When amorphous Si39C31H30 at 1.987 g/cm³ is calculated with r2SCAN with HSE06's shift (remark: a learned potential made the glass; this method failed a lab check: refractive index), the refractive index at 633 nm is 2.250.
When amorphous Zn68Ga32 oxide is calculated with r2SCAN with HSE06's shift (remark: a learned potential made the glass), the refractive index at 633 nm is 1.988.
We ran r2SCAN with HSE06's shift on In0.5Zn0.3Ga0.2O1.35 glass (remark: a learned potential made the glass) and found that its refractive index at 633 nm is 2.089.
When In0.35Al0.27Zn0.2Sn0.18O1.49 glass is calculated with r2SCAN with HSE06's shift (remark: a learned potential made the glass), the refractive index at 633 nm is 1.962.
When amorphous In40Ga38Zn22 oxide is calculated with r2SCAN with HSE06's shift (remark: a learned potential made the glass), the refractive index at 633 nm is 2.032.
We ran r2SCAN with HSE06's shift on In0.66Al0.21Si0.13O1.565 glass (remark: a learned potential made the glass) and found that its refractive index at 633 nm is 1.924.
We ran r2SCAN with HSE06's shift on In0.74Ge0.1Si0.09Zr0.07O1.63 glass (remark: a learned potential made the glass) and found that its refractive index at 633 nm is 2.028.
We ran r2SCAN with HSE06's shift on amorphous In59Zn41 oxide (remark: a learned potential made the glass) and found that its refractive index at 633 nm is 2.173.
When Zn0.64Sn0.36O1.36 glass is calculated with r2SCAN with HSE06's shift (remark: a learned potential made the glass), the refractive index at 633 nm is 2.105.
We ran r2SCAN with HSE06's shift on amorphous In83Mg12Sn5 oxide (remark: a learned potential made the glass) and found that its refractive index at 633 nm is 2.112.
We ran r2SCAN with HSE06's shift on amorphous Ga38Sn33In29 oxide (remark: a learned potential made the glass) and found that its refractive index at 633 nm is 2.035.
We ran r2SCAN with HSE06's shift on In0.61Zn0.2Sn0.19O1.495 glass (remark: a learned potential made the glass) and found that its refractive index at 633 nm is 2.130.
When Zn0.57Sn0.25Ga0.18O1.34 glass is calculated with r2SCAN with HSE06's shift (remark: a learned potential made the glass), the refractive index at 633 nm is 2.051.
We ran r2SCAN with HSE06's shift on In0.73Sn0.27O1.635 glass (remark: a learned potential made the glass) and found that its refractive index at 633 nm is 2.132.
When Sn0.5Al0.4Ge0.1O1.8 glass is calculated with r2SCAN with HSE06's shift (remark: a learned potential made the glass), the refractive index at 633 nm is 1.912.
When Si0.61La0.23B0.11Al0.05OxNy glass (N/(N+O) = 0.41) is calculated with r2SCAN with HSE06's shift (remark: a learned potential made the glass), the refractive index at 633 nm is 1.875.
We ran r2SCAN with HSE06's shift on Si0.82H0.18 glass (2.229 g/cc) (remark: a learned potential made the glass; this method failed a lab check: refractive index) and found that its refractive index at 633 nm is 4.025.
We ran r2SCAN with HSE06's shift on Sn0.29In0.28Ga0.26Si0.17O1.73 glass (remark: a learned potential made the glass) and found that its refractive index at 633 nm is 1.911.
When Ga0.3In0.26Zn0.25Sn0.19O1.47 glass is calculated with r2SCAN with HSE06's shift (remark: a learned potential made the glass), the refractive index at 633 nm is 2.022.
When In0.64Sn0.36O1.68 glass is calculated with r2SCAN with HSE06's shift (remark: a learned potential made the glass), the refractive index at 633 nm is 2.121.
When Si0.56La0.32Zn0.12O1.72 glass is calculated with r2SCAN with HSE06's shift (remark: a learned potential made the glass), the refractive index at 633 nm is 1.739.
When Si0.43C0.15N0.42 glass (2.741 g/cc) is calculated with r2SCAN with HSE06's shift (remark: a learned potential made the glass; this method failed a lab check: refractive index), the refractive index at 633 nm is 2.216.
When Sn0.58Ga0.35In0.07O1.79 glass is calculated with r2SCAN with HSE06's shift (remark: a learned potential made the glass), the refractive index at 633 nm is 2.025.
When In0.74Sn0.26O1.63 glass is calculated with r2SCAN with HSE06's shift (remark: a learned potential made the glass), the refractive index at 633 nm is 2.138.
When Si0.35N0.33H0.21C0.11 glass (2.658 g/cc) is calculated with r2SCAN with HSE06's shift (remark: a learned potential made the glass; this method failed a lab check: refractive index), the refractive index at 633 nm is 2.167.
We ran r2SCAN with HSE06's shift on Zn0.7In0.17Mg0.13O1.085 glass (remark: a learned potential made the glass) and found that its refractive index at 633 nm is 2.056.
We ran r2SCAN with HSE06's shift on Mg0.3Zn0.3Sn0.23In0.17O1.315 glass (remark: a learned potential made the glass) and found that its refractive index at 633 nm is 1.989.
We ran r2SCAN with HSE06's shift on Sn0.53Zn0.23In0.18Ga0.06O1.65 glass (remark: a learned potential made the glass) and found that its refractive index at 633 nm is 2.085.
When In0.87Sn0.13O1.565 glass is calculated with r2SCAN with HSE06's shift (remark: a learned potential made the glass), the refractive index at 633 nm is 2.153.
We ran r2SCAN with HSE06's shift on In0.5Sn0.26Si0.15Al0.09O1.705 glass (remark: a learned potential made the glass) and found that its refractive index at 633 nm is 1.969.
We ran r2SCAN with HSE06's shift on 41.4SnO2-40.2ZnO-18.3Al2O3 glass (mol%) (remark: a learned potential made the glass) and found that its refractive index at 633 nm is 1.929.
When Zn0.79In0.13Sn0.08O1.145 glass is calculated with r2SCAN with HSE06's shift (remark: a learned potential made the glass), the refractive index at 633 nm is 2.112.